Computed values

[r2SCAN meta-GGA] hexagonal NbB2 in P6/mmm, niobium-site aluminum: q_Bader(Al) = 2.44 e, magnetic moment on the Al atom = 0 μB, relaxation volume ΔV_rel = -2.4 Å3, shortest aluminum-boron distance = 2.41 Å, shortest aluminum-niobium distance = 3.10 Å
[r2SCAN meta-GGA] cubic RuAl in Pm-3m, (110) cleavage with Al replacing Ru atoms at the fracture plane, 1.99 Al per nm² or 1 per 4 primitive cells of the plane, neutral cell, cut between atomic planes 2.11 Å apart, with Ru and Al outermost on both sides, with Al in the crystal before cleaving (remark: r2SCAN probably overstates the clean faces' magnetism): q_Bader(Al) = 0.88 e, d_min(Al-Al) = 2.735 Å, expansion perpendicular to the sheet = 0.04 Å
[r2SCAN on r2SCAN+rVV10 geometries] bare Al(111), surface Al atom (bonded to 6 Al, and to Cl and W of the adsorbate; 0.4 Å above the adsorbate-free surface's top heavy atom; one of 2 alike) beside intact adsorbed WCl5, coverage 0.91 per nm² (remark: may be in another magnetic state): ground-state partial charge on Al from Bader analysis = 0.71 e, final-state partial charge on Al from Bader analysis, including the charge of the core hole = -0.74 e, range of initial-state Al 2p3/2 core-level shifts among like atoms (max − min) = 0.34 eV
[r2SCAN meta-GGA] an extra Al atom in amorphous GeS2, charge +1, mean over cells' lowest sites (remark: a learned potential made the glass; the guest binds to a flaw of the glass in some cells): net atomic charge of Al from Bader analysis = 2.34 e, net spin moment = 0.0 μB
[r2SCAN on r2SCAN+rVV10 geometries] (111)-oriented TiN with O on every N site of the next growth layer and H attached to one of every three such O atoms, Al atom (in C2H6Al; bonded to 2 C, and to 2 O of the surface) of the adsorbed product of the step O-H* + AlMe3 → O-AlMe2* + CH4, θ = 1.08 nm⁻² (remark: an idealized termination; the product may have lower forms): ground-state partial charge on Al from Bader analysis = 2.35 e, final-state partial charge on Al from Bader analysis, including the charge of the core hole = 2.52 e, gain in QTAIM electron population of the adsorbate due to the core hole (exaggerates the charge transfer) = 0.40
[r2SCAN meta-GGA] amorphous Ta2O5 film with TiN(001) top and bottom electrodes and 5.2 × 10¹⁴ cm⁻² of extra oxygen, added Al atom (bonded to 1 O at 1.79 Å and 4 N at 2.09 to 2.15 Å; 0.3 Å outside the electrode's outer plane) at Al on Ti's site (0.3 Å outside the electrode's outer plane) in a stack (remark: one small model of the interface): Bader partial charge q of aluminum (ground state) = 2.54 e
[r2SCAN meta-GGA] cubic CoSi2 in Fm-3m, (111) cleavage with Al replacing Si atoms at the fracture plane, fluorite-type, 2.05 Al/nm² (1 per 4 in-plane primitive cells), charge-neutral cell, cleaved between planes 1.53 Å apart, Si-terminated on both sides, Al in the bulk before cleavage: q_Bader(Al) = 2.11 e, shortest aluminum-cobalt distance = 2.359 Å, expansion perpendicular to the sheet = 0.01 Å
[r2SCAN on r2SCAN+rVV10 geometries] bare AlN(10-10), surface Al atom (bonded to 3 N, and to F of the adsorbate; 0.1 Å below the adsorbate-free surface's top heavy atom) beside intact adsorbed octafluorocyclobutane, coverage 1.08 per nm²: ground-state partial charge on Al from Bader analysis = 2.39 e, final-state partial charge on Al from Bader analysis, including the charge of the core hole = 2.65 e